First-principles data

formula & space group & theory & result \\
\hline
Nb$_5$Si$_3$ & P6$_3$/mcm & r²SCAN & resistivity–mean free path product along the worst axis 34.0 ×10⁻¹⁶ Ω m² \\
AuNbZr$_6$ & I4/mmm & r²SCAN & resistivity–mean free path product along the worst axis 18.9 ×10⁻¹⁶ Ω m² \\
ordered Hf$_{0.5}$Zr$_{2.5}$Zn$_2$ & P4/mmm & r²SCAN & resistivity–mean free path product along the worst axis 88.4 ×10⁻¹⁶ Ω m² \\
Cu$_6$Ga$_2$Zn$_3$ & C2/m & r²SCAN & resistivity–mean free path product along the worst axis 16.7 ×10⁻¹⁶ Ω m² \\
Nb$_6$O & C2/m & r²SCAN & resistivity–mean free path product along the worst axis 18.6 ×10⁻¹⁶ Ω m² \\
AuMg$_2$ & Pnma & r²SCAN & resistivity–mean free path product along the worst axis 12.4 ×10⁻¹⁶ Ω m² \\
Nb3V3Rh2 & R32 & r²SCAN & resistivity–mean free path product along the worst axis 14.9 ×10⁻¹⁶ Ω m² \\
Ga$_2$RhTi & Cmcm & r²SCAN & resistivity–mean free path product along the worst axis 24.6 ×10⁻¹⁶ Ω m² \\
Sr2Au4Sn3Sb & P-4m2 & r²SCAN & resistivity–mean free path product along the worst axis 34.2 ×10⁻¹⁶ Ω m² \\
Pd4Au4Zn & I4/mmm & r²SCAN & resistivity–mean free path product along the worst axis 11.7 ×10⁻¹⁶ Ω m² \\
CFe$_2$Si$_2$Y$_2$ & C2/m & r²SCAN & resistivity–mean free path product along the worst axis 80.2 ×10⁻¹⁶ Ω m² \\
alpha-Dy & - & r²SCAN & resistivity–mean free path product along the worst axis 20.2 ×10⁻¹⁶ Ω m²; current spin polarization 3 % \\
KIr4O8 & I4/m & r²SCAN & resistivity–mean free path product along the worst axis 87.3 ×10⁻¹⁶ Ω m²; current spin polarization -99 % \\
Rh$_2$Sn$_4$Sr$_3$ & C2/m & r²SCAN & resistivity–mean free path product along the worst axis 41.1 ×10⁻¹⁶ Ω m² \\
Fe6NiP4 & P-6m2 & r²SCAN & resistivity–mean free path product along the worst axis 45.8 ×10⁻¹⁶ Ω m² \\
Ba$_3$Ce$_2$N$_6$U & C2/m & r²SCAN & resistivity–mean free path product along the worst axis 68.4 ×10⁻¹⁶ Ω m²; current spin polarization -9 % \\